Computed values

[ωB97M-V/SMD//B3LYP-D4 with 12 explicit outer waters] the aqueous equilibrium [As(OH)3] + C6H6O2 ⇌ [As(C6H4O2)(OH)] + 2 H2O, ligand, in any protonation state: catecholate (remark: not checked against measurements, and ωB97M-V/SMD's mean absolute error on binding constants is 1.8 log units; a structure keeps a stray imaginary mode): log10 of the equilibrium constant at 25 °C = -1.0, standard Gibbs energy of reaction at 25 °C = 6.0 kJ/mol